First-principles data

formula	system	method	net unpaired electron count at an internuclear distance of 0.5 Å	net unpaired electron count at an internuclear distance of 0.6 Å	net unpaired electron count at an internuclear distance of 0.7 Å	net unpaired electron count at an internuclear distance of 0.8 Å	net unpaired electron count at an internuclear distance of 0.9 Å	net unpaired electron count at an internuclear distance of 1 Å
isolated neutral S–Y diatomic system	lowest-energy state found, separate α and β spatial orbitals	scalar-relativistic r2SCAN	1	1	1	1	1	3